Calculated properties

cleavage of the Sc–N bond by HCl in water for the Sc(OH)₂(H₂O)-NHSc(OH)₂(H₂O) cluster model of ScN, via initial addition of the incoming ligand to the metal, 1 M etchant as a preformed complex, 3 added explicit waters by LC-ωPBE-D3(BJ)/SMD//B3LYP-D4 (remark: this method missed its lab check; the change with temperature is unreliable; the metal has fewer neighbors than in many solids, so may react far more easily than its film; the metal may hold too few waters; ωB97M-V's barriers on metals are below measured ones; forms with a further bridge, which can be much lower, were left out) → log10 of the Eyring rate constant per bond (s⁻¹) at 80 °C and 1 M preassociated etchant 3.5
the aqueous cleavage of the Si-N bond of SiF3-NH2 (a cluster model of silicon nitride) by OH⁻, 3 further explicit waters, etchant at 1 mol/L, associative path by LC-ωPBE-D3(BJ)/SMD//B3LYP-D4 (remark: this method missed its lab check; the change with temperature is unreliable; ωB97M-V's Si-N barriers are far below those from measured etch rates) → log10 of the reaction rate per bond in 1/s from the Eyring equation at 80 °C with 1 M etchant 4.6
OH⁻-induced splitting of the Si–N bond of the water-solvated silicon nitride cluster Si(NHSiH₃)₂(OH)-NHSiH₃, with 3 extra explicit water molecules and 1 M etchant, via an associative route by PBE0-D3(BJ)/SMD//B3LYP-D4 (remark: this method missed its lab check; the change with temperature is unreliable; ωB97M-V's Si-N barriers are far below those from measured etch rates) → log10 of the reaction rate per bond in 1/s from the Eyring equation at 80 °C with 1 M etchant 2.7
the aqueous cleavage of the Si-N bond of Si(NH2)2F-NHSiH3 (a cluster model of silicon nitride) by H2SO4, 3 further explicit waters, etchant at 1 mol/L, its parts already together, associative path by ωB97M-V/C-PCM//B3LYP-D4 (remark: this method missed its lab check; the change with temperature is unreliable; probably overstates the barrier, as another protonated group would leave first; ωB97M-V's Si-N barriers are far below those from measured etch rates) → log10 of the Eyring rate constant per bond (s⁻¹) at 80 °C and 1 M preassociated etchant 5.6, log10 of the Eyring rate constant per bond (s⁻¹) at 160 °C and 1 M preassociated etchant 6.7
neutral Sn–O bond hydrolysis in Sn(OH)₃–OSn(OH)₃ (SnO₂ cluster model) in water, hydrolytic cleavage in neat water with 3 additional explicit waters by r²SCAN-D4/SMD//B3LYP-D4 (remark: this method missed its lab check; the change with temperature is unreliable; the metal has fewer neighbors than in many solids, so may react far more easily than its film; the metal may hold too few waters; ωB97M-V's barriers on metals are below measured ones; forms with a further bridge, which can be much lower, were left out) → log₁₀(k_TST/s⁻¹) per bond (pure H₂O, 80 °C) 6.2, log₁₀(k_TST/s⁻¹) per bond (pure H₂O, 160 °C) 7.3
aqueous oxidation of the Ge-H bond of GeH(GeH3)2-H (a cluster model of germanium) by H2O2 with F⁻, +3 explicit H2O, [preassociated etchant] = 1 M, one-step oxidation by ωB97M-V/C-PCM//B3LYP-D4 (remark: this method missed its lab check; the change with temperature is unreliable; B3LYP-D4 and ωB97M-V disagree, so the saddle may be misplaced; probably too high, as this functional overestimates saddles with a long O-O bond; ωB97M-V's barriers for Ge and SiGe are far above those from measured etch rates) → log10 of the Eyring rate constant per bond (s⁻¹) at 80 °C and 1 M preassociated etchant -13.6
germanium–hydrogen bond scission in GeF₃-H on reaction with HF₂⁻ under aqueous conditions, with 3 extra explicit water molecules and 1 M etchant, via an associative route by LC-ωPBE-D3(BJ)/SMD//B3LYP-D4 (remark: this method missed its lab check; the change with temperature is unreliable; ωB97M-V's barriers for Ge and SiGe are far above those from measured etch rates) → log10 of the reaction rate per bond in 1/s from the Eyring equation at 80 °C with 1 M etchant 3.9
aqueous cleavage of the Si-O bond of SiF3-OPO(OH)2 (a cluster model of phosphosilicate glass) by F⁻, with 3 extra explicit water molecules and 1 M etchant, via an associative route by ωB97M-V/C-PCM//B3LYP-D4 (remark: this method missed its lab check; the change with temperature is unreliable) → log10 of the reaction rate per bond in 1/s from the Eyring equation at 80 °C with 1 M etchant 7.2